First-principles data

crystal & space group & system & theory & remark & result \\
\hline
monoclinic hafnium oxide & P2$_{1}$/c, No. 14 & hafnium-site tantalum paired with hafnium-site magnesium ($\mathrm{Ta_{Hf}}$–$\mathrm{Mg_{Hf}}$), charge -1, atom: O with 1 Ta at 1.99 Å, 1 Hf at 2.03 Å and 1 Mg at 2.04 Å, 2.0 Å from the defect & DFT-r2SCAN & - & Bader charge of O (ground state) -1.27 e; change in the Bader charge of O (from the perfect crystal) 0.02 e \\
Co(0001) + 19.0 Cl/nm² (adsorbed on the bare surface) & - & reaction Cl(g) → Cl(surface), 0.63 nm² surface cell & rev-vdW-DF2//r2SCAN+rVV10 & r2SCAN+rVV10 missed its lab check; a lower structure may exist; a rebuilt layer, which a real surface needn't reach & mean reaction energy (from zero up to this coverage) -2.72 eV \\
hydroxylated α-Al2O3(0001), with 15.3 bridging OH per nm² & - & reaction O-H* + (O)2Ta(NMe2)3* → (O)3Ta(NMe2)2* + HNMe2 (later ligand exchange; following O-H* + Ta(NMe2)5 → O-Ta(NMe2)4* + HNMe2 and then O-H* + O-Ta(NMe2)4* → (O)2Ta(NMe2)3* + HNMe2; the grafted Ta is bonded to two O and one OH of the surface), 1.37 nm² cell & r2SCAN+rVV10 & - & H-N distance at the transition state (a bond that the reaction forms) 1.20 Å; O-H distance at the transition state (a bond that the reaction breaks) 1.29 Å; Ta-N distance at the transition state (a bond that the reaction breaks) 2.25 Å \\
clean β-Si$_{3}$N$_{4}$(0001) surface & - & surface Si atom (bonded to 4 N; 0.6 Å below the adsorbate-free surface's top heavy atom) beside reacted NF3 (split into N (on N) and 3 × F (on Si)), 0.67 nm⁻² coverage & r2SCAN ΔSCF on r2SCAN+rVV10 geometries & its lab check passed, but had no case like this; the surface is metastable, as it has a lower form; other products may be lower & core-level Si 2p3/2 binding energy (from the vacuum level of the adsorbate-free surface, calibrated to one measured line) 107.54 eV; core-level Si 2p3/2 binding-energy shift (relative to the substrate's own line) 0.73 eV; initial-state part of the Si 2p3/2 shift (relative to the substrate's own line) 0.96 eV; final-state (screening) part of the Si 2p3/2 shift (relative to the substrate's own line) -0.23 eV \\
bare Ta(110) & - & ordered monolayer of the carboxylic acid C8H8O2 (R-COOH → RCOO* + ½ H2, R = benzyl), 5.21 molecules per nm², 2 per cell & optB88-vdW on rev-vdW-DF2 geometries & this kind of calculation missed its lab check; such changes were mostly too negative; noisy by about 0.05 eV; a carboxylate has bent over, and binds through its carbon too & change in work function on coating -1.04 eV \\
the aqueous reaction Br2 + AlCl2(PH2)(H2O) → PH2Br + AlBrCl2(H2O) & - & undissociated molecules at 1 mol/L in pure water, no explicit solvent & LC-ωPBE-D3(BJ)/SMD//B3LYP-D4 & checked against only a few measurements & Gibbs energy of reaction at 25 °C -228.4 kJ/mol \\
In–P bond cleavage in In(OH)$_{2}$(H$_{2}$O)-PH$_{2}$ (a cluster model of InP) by OH⁻ in aqueous solution & - & no added explicit waters, c(etchant) = 1 mol dm⁻³, via hydrolysis & r2SCAN-D4/SMD//B3LYP-D4 & this method missed its lab check; in ωB97M-V/SMD it lies below a neighboring minimum, so is no barrier from that side; includes the metal's uptake of water; the metal may hold too few waters; with so few waters the separated reactants lie too high, so the etchant seems too reactive & Gibbs energy of the second transition state relative to the separated reactants (H transfer, 25 °C) 0.7 kJ/mol \\
reaction Ru(acac)2(CO)2* → Ru(CH3C(O)CC(CH3)O)(acac)(CO)2* + H* on Al-terminated RuAl(100) precovered with 14.9 Al per nm² & - & 1.61 nm² cell, acac: acetylacetonate & optB88-vdW//rev-vdW-DF2 & the same calculation in rev-vdW-DF2 missed its lab check on clean surfaces' barriers; the layer is metastable; the clean surface was searched harder than the layer; it binds differently on the clean surface & energy of the transition state less that on the clean surface, both relative to the gas 3.24 eV \\
interstitial H inside the layer in free-standing monolayer 1T-HfSe2 & - & - & rev-vdW-DF2 & depends on the cell's size; the same atoms are lower as another defect; not checked against measurements & formation energy when neutral (from H2 gas) 1.06 eV \\
AlH(CH$_{3}$)$_{2}$ on the Al/Sc-terminated Al$_{3}$Sc(111) surface at an initial Sc adatom coverage of 10.3 nm⁻² & - & surface cell area 1.16 nm² & optB88-vdW//rev-vdW-DF2 & the same calculation in rev-vdW-DF2 missed its lab check on clean surfaces; the program warned about an electronic state; it may split as it lands & adsorption energy (negative if bound) -2.69 eV \\
tetragonal SrTiO3 & I4/mcm & Rh on Ti's site, charge +1, spin 1, about C1 symmetry, nucleus: O with 1 Rh at 1.86 Å, 1 Ti at 2.16 Å and 2 Sr at 2.69 Å, 1.86 Å from the atom with the most spin & r2SCAN on HSE06 geometries & some of the distortion may be the host's own; in a test radical the isotropic part was over 25% off the all-electron value & isotropic ¹⁷O hyperfine coupling a -18.5 MHz; axial ¹⁷O hyperfine coupling b (A∥ = a + 2b) 12.9 MHz \\
OH on fluorinated MgO(111) with bridging F at a surface density of 13.1 nm⁻² & - & undissociated, 1.09 molecules/nm² & r2SCAN+rVV10 & - & deformation energy of the surface 0.01 eV; deformation energy of the adsorbate 0.00 eV; interaction energy of the deformed adsorbate and surface -0.14 eV; nonlocal dispersion term of the adsorption energy -0.06 eV; zero-point energy change on adsorption 0.04 eV; highest harmonic wavenumber of the adsorbate 3692 cm-1 \\
amorphous In-Ga-Zn-O (In:Ga:Zn = 4:1:1) & - & H atom (neighbours Zn at 1.73 Å (which has 4 O), Ga at 1.74 Å (4 O); nearest O at 2.52 and 2.57 Å) at an O vacancy with one H 3.6 Å away (charge -1; as H on metal; the missing O was bonded to 2 In, 1 Ga and 1 Zn; the metals nearest to the vacant site are Zn at 1.8 Å, In at 1.8 Å, Zn at 2.5 Å, In at 2.7 Å and In at 3.5 Å) & HSE06 on r2SCAN geometries & such values missed their lab check, which had only other elements; a learned potential made the glass; it may ionize in a larger cell; metals trap two of the electrons, and in HSE06 such forms are almost never as stable as charge +1 & quadrupole coupling C_Q of ²H 0.054 MHz; field-gradient asymmetry η 0.31 \\
MoOCl4 adsorbed on Si-terminated tetragonal MoSi2(112) precovered with 16.9 Si per nm² & - & 1.24 nm² cell & RPBE//rev-vdW-DF2 & the same calculation in rev-vdW-DF2 missed its lab check on clean surfaces; the surface itself rearranges; the layer rearranges into a lower form than its reference; the layer has a lower arrangement that the search missed & adsorption energy (negative if bound) -0.96 eV \\
bilayer of GaSe-type Ga2SSe (S-Ga-Ga-Se from the bottom) on GaSe-type Ga2SSe (Se-Ga-Ga-S from the bottom) in AbbA AccA stacking & - & atomic planes listed from the bottom, A/B/C for anions and a/b/c for cations & DFT (LDA) & not checked against measurements & energy relative to AbbA BaaB stacking 56.63 meV per unit cell; interlayer spacing between the facing atomic planes 3.732 Å \\
an extra Rh atom in amorphous MgAl2O4 & - & charge +1, Fermi level at mid-gap, mean over cells' lowest sites & DD-PBE0 on r2SCAN geometries & not checked against measurements; a learned potential made the glass & solution energy (against a free Rh atom) -2.27 eV \\